formula, symmetry, theory, result
Ge3TaSb23Se43, "R3, No. 146", r²SCAN+rVV10, V/N 33.6 Å³ per atom
NaAl(CO3)2, "R-3, No. 148", "diffusion Monte Carlo on cohesion (with LDA's fixed nodes, against r²SCAN)", diffusion Monte Carlo correction to the cohesive energy -0.02 eV atom⁻¹
MgSn2Sb2, "Cmc21, No. 36", r²SCAN+rVV10, ρ_calc 5.89 g cm⁻³; formation energy with respect to competing phases 140 meV per atom; energy of cohesion 2.90 eV atom⁻¹; DOS at EF 0.21 per eV per atom
CrFe3As3, "Pnma, No. 62", r²SCAN+rVV10, maximum atomic magnetic moment μ_max 3.03 Bohr magnetons; Js 0.00 T; magnitude of the spin polarization at the Fermi level 0.00 %; magnetic energy difference ΔE = E_other − EFM (lowest-energy other order) -38 meV per magnetic atom